Compound & Space group & Case & observed & Functional & Workfunction [eV] \\
\hline
tetragonal ordered GeTe$_{0.8}$Se$_{0.2}$(107) slab & I4/mmm & top layer half a plane of Ge, then Te and Ge & - & r2SCAN+rVV10 & 4.45 \\
CaYRh2Ga & Imm2 & (011) surface, ending in Ga over Rh & - & r2SCAN meta-GGA & 4.12 \\
Mn3Se4 & P-1 & (011) surface, ending in Se over Mn & - & r2SCAN meta-GGA & 5.43 \\
L21 AlCo$_{2}$Hf(111) slab & - & top layer Co, then Al & - & r2SCAN meta-GGA & 3.76 \\
Sr2LaMg9 & R-3m & (0001) surface, ending in Mg over Sr & - & r2SCAN meta-GGA & 3.12 \\
cubic Laves phase LaRu$_{2}$(111) slab & - & top layer Ru, then La & - & r2SCAN meta-GGA & 2.65 \\
orthorhombic B$_{2}$FeMn(001) slab & Amm2 & top layer Mn, then B & - & r2SCAN meta-GGA & 3.53 \\
tetragonal BaPt$_{2}$S$_{3}$(001) slab & P4$_{1}$2$_{1}$2 & top layer S (out of BaS$_{3}$), then 2 Pt & - & r2SCAN meta-GGA & 5.35 \\
orthorhombic Co$_{2}$Sn$_{8}$Sr(001) slab & Cccm & top layer half a plane of Sr$_{2}$Sn$_{2}$, then Sn & - & r2SCAN meta-GGA & 3.12 \\
hexagonal DyInIr(0001) slab & P$\bar{6}$2m & top layer Dy$_{3}$Ir, then Ir$_{2}$In$_{3}$ & - & r2SCAN meta-GGA & 3.28 \\
tetragonal Al$_{2}$Ga$_{2}$Yb(101) slab & I4/mmm & top layer half a plane of Yb, then Al & - & r2SCAN meta-GGA & 3.31 \\
orthorhombic Ge$_{5}$Y$_{3}$(031) slab & - & top layer Ge, then Ge and 3 Y & - & r2SCAN meta-GGA & 3.81 \\
BiInO2 & P63/mmc & (0001) surface, ending in half a plane of Bi over O & - & r2SCAN meta-GGA & 3.45 \\
hexagonal CuGaZr(0001) slab & P6$_{3}$/mmc & top layer half a plane of Zr, then CuGa & - & r2SCAN meta-GGA & 2.88 \\
LaPt2Sn2 & P21/m & (001) surface, ending in Pt over 2 Sn & - & r2SCAN meta-GGA & 4.88 \\
V3AlC2 & P63/mmc & (10-11) surface, ending in V (out of VAlC) over C, Al (out of VAlC), V, V, VC (out of VAlC) and C & - & r2SCAN meta-GGA & 3.72 \\
cubic RuO$_{2}$ (ruthenium dioxide) & Pa$\bar{3}$ & (110) face, top layer O, then Ru$_{2}$O$_{2}$ & RuO2 (P42/mnm): work function = 5 eV (approximate, electrode) & r2SCAN meta-GGA & 5.00 \\
half-Heusler AuErSn(100) slab & - & top layer half a plane of Au, then ErSn & - & r2SCAN meta-GGA & 3.73 \\
tetragonal LaPPd$_{2}$Sb(001) slab & P4/nmm & top layer 2 Pd, then Sb & - & r2SCAN meta-GGA & 4.37 \\
hexagonal AgIr$_{2}$Mg$_{3}$Y$_{3}$(11$\bar{2}$0) slab & P$\bar{6}$2m & top layer Mg, then 2 Y & - & r2SCAN meta-GGA & 3.07 \\
orthorhombic NiOZr$_{3}$(021) slab & Cmcm & top layer Zr, then O & - & r2SCAN meta-GGA & 3.27 \\
orthorhombic BaCaSn$_{3}$(110) slab & Cmce & top layer Sn, then Sn & - & r2SCAN meta-GGA & 3.73 \\
tetragonal Ir$_{2}$Si$_{2}$Y(001) slab & P4/nmm & top layer half a plane of Y, then Si & - & r2SCAN meta-GGA & 2.46 \\
AgCr2S4 & Fd-3m & (111) surface, ending in half a plane of S over Ag & - & r2SCAN meta-GGA & 5.73 \\
tetragonal Ir$_{2}$LaNbTi(101) slab & I$\bar{4}$m2 & top layer half a plane of La, then Nb & - & r2SCAN meta-GGA & 3.02 \\
monoclinic RhSbSr(001) slab & P2$_{1}$/c & top layer Rh, then Sr & - & r2SCAN+rVV10 & 3.27 \\
hexagonal Se$_{4}$Ti$_{3}$(10$\bar{1}$0) slab & P6$_{3}$/m & top layer Se, then Se and Se & - & r2SCAN meta-GGA & 4.81 \\
HfTi2Pt4Sb4 & I-42m & (101) surface, ending in Pt over Sb & - & r2SCAN meta-GGA & 4.39 \\
Tb$_2$Ni$_2$Sn & No. 127 & (110) face, top layer a half layer of Tb, then 2 Sn & - & r2SCAN meta-GGA & 3.83 \\
tetragonal FeGaMn(101) slab & I4mm & top layer Fe, then Ga & - & r2SCAN meta-GGA & 4.10 \\
orthorhombic AlVW$_{2}$(011) slab & Ama2 & top layer half a plane of V, then VWAl & - & r2SCAN meta-GGA & 4.13 \\
La2Ni2Zn3Al & Cm & (010) surface, ending in La2Ni2Zn3Al over La2Ni2Zn3Al & - & r2SCAN meta-GGA & 3.54 \\